Simulation summary

## isolated neutral P–Ru diatomic system, lowest state found, impact parameter b = 0, vs. Ecm
scalar-relativistic r2SCAN results
remark: not checked against measurements
r_min at 1 eV: 1.611 angstrom
r_min at 3 eV: 1.549 angstrom
r_min at 10 eV: 1.416 angstrom
r_min at 30 eV: 1.233 angstrom
r_min at 100 eV: 0.999 angstrom
r_min at 300 eV: 0.774 angstrom

## isolated neutral N–Sr diatomic system, lowest state found, impact parameter b = 0, vs. Ecm
scalar-relativistic Hartree-Fock results
remark: not checked against measurements
r_min at 1000 eV: 0.412 angstrom
r_min at 3000 eV: 0.2637 angstrom

## isolated neutral V–Ge diatomic system, lowest state found, impact parameter b = 0, vs. Ecm
scalar-relativistic r2SCAN results
remark: not checked against measurements
r_min at 300 eV: 0.759 angstrom
r_min at 1000 eV: 0.532 angstrom
r_min at 3000 eV: 0.3739 angstrom

## isolated neutral Cl–Lu diatomic system, lowest state found, impact parameter b = 0, vs. Ecm
scalar-relativistic ωB97M-V results
remark: not checked against measurements
r_min at 1000 eV: 0.581 angstrom
r_min at 3000 eV: 0.4122 angstrom

## isolated neutral Mg–Bi diatomic system, lowest state found, impact parameter b = 0, vs. Ecm
scalar-relativistic r2SCAN results
remark: not checked against measurements; lacks spin-orbit coupling, which matters here
r_min at 1 eV: 2.166 angstrom
r_min at 3 eV: 1.970 angstrom
r_min at 10 eV: 1.677 angstrom
r_min at 30 eV: 1.372 angstrom
r_min at 100 eV: 1.064 angstrom

## isolated neutral Mo–Os diatomic system, lowest state found, impact parameter b = 0, vs. Ecm
scalar-relativistic Hartree-Fock results
remark: not checked against measurements
r_min at 300 eV: 0.949 angstrom
r_min at 1000 eV: 0.719 angstrom
r_min at 3000 eV: 0.528 angstrom

## isolated neutral Li–Se diatomic system, lowest state found, impact parameter b = 0, vs. Ecm
scalar-relativistic PBE0 results
remark: not checked against measurements
r_min at 1 eV: 1.534 angstrom
r_min at 3 eV: 1.423 angstrom
r_min at 10 eV: 1.206 angstrom
r_min at 30 eV: 0.934 angstrom
r_min at 100 eV: 0.667 angstrom
r_min at 300 eV: 0.4674 angstrom

## isolated neutral Ge–Ir diatomic system, lowest state found, impact parameter b = 0, vs. Ecm
scalar-relativistic PBE0 results
remark: not checked against measurements
r_min at 1000 eV: 0.670 angstrom
r_min at 3000 eV: 0.4963 angstrom

## isolated neutral B–Cd diatomic system, lowest state found, impact parameter b = 0, vs. Ecm
scalar-relativistic CCSD(T) results
remark: not checked against measurements
r_min at 1000 eV: 0.3918 angstrom
r_min at 3000 eV: 0.2492 angstrom

## isolated neutral C–Sn diatomic system, lowest state found, impact parameter b = 0, vs. Ecm
scalar-relativistic LDA results
remark: not checked against measurements
r_min at 1000 eV: 0.4243 angstrom
r_min at 3000 eV: 0.2709 angstrom

## isolated neutral Mg–Zn diatomic system, lowest state found, impact parameter b = 0, vs. Ecm
scalar-relativistic PBE0 results
remark: not checked against measurements
r_min at 1000 eV: 0.4457 angstrom
r_min at 3000 eV: 0.2945 angstrom

## isolated neutral Be–B diatomic system, lowest state found, impact parameter b = 0, vs. Ecm
scalar-relativistic LDA results
remark: not checked against measurements
r_min at 1 eV: 1.287 angstrom
r_min at 3 eV: 1.193 angstrom
r_min at 10 eV: 0.992 angstrom
r_min at 30 eV: 0.705 angstrom
r_min at 100 eV: 0.4434 angstrom
r_min at 300 eV: 0.2805 angstrom